orthorhombic Al2In2Sb3N (space group Cmm2); PBEsol (remark: doubtful); electronic DOS in a window of about ±0.4 eV centered on the Fermi energy 0.246 states/eV per atom
trigonal NbSi3C4 (space group P3m1); PBE; electronic DOS in a window of about ±0.4 eV centered on the Fermi energy 0.258 states/eV per atom
cubic FePtNi6 (space group Fm-3m); PBEsol; electronic DOS in a window of about ±0.4 eV centered on the Fermi energy 1.150 states/eV per atom; spin polarisation near the Fermi level -57.01 %; largest atomic spin magnetic moment 2.975 μB
hexagonal close-packed magnesium, Ag_{Mg}, 4.17% Ag doping; r2SCAN; electronic DOS in a window of about ±0.4 eV centered on the Fermi energy 0.340 states/eV per atom
hexagonal MnB2 (manganese diboride) (space group P6/mmm); r2SCAN+rVV10 (remark: not the ground state); electronic DOS in a window of about ±0.4 eV centered on the Fermi energy 0.410 states/eV per atom; spin polarisation near the Fermi level 37.68 %; largest atomic spin magnetic moment 2.744 μB; vs lab value: ordered moment 2.6 μB (for Mn, 77 K)
hexagonal MoZrS4 (space group P-6m2), Bi_{S} (next to 3 Mo), 1 out of 16; GFN1-xTB (tight binding) (remark: doubtful: it relaxed to a cell whose proportions differ from the given one's by over 8%); electronic DOS in a window of about ±0.4 eV centered on the Fermi energy 0.592 states/eV per atom
diamond-cubic germanium, neutral H_{i}, 54-atom host supercell; GFN1-xTB (tight binding); electronic DOS in a window of about ±0.4 eV centered on the Fermi energy 0.101 states/eV per atom
monoclinic PdAu4Cu3Sn4 (space group C2/m), neutral Pd_{Cu} (site 1 of 3), 36-atom host supercell; r2SCAN; electronic DOS in a window of about ±0.4 eV centered on the Fermi energy 0.333 states/eV per atom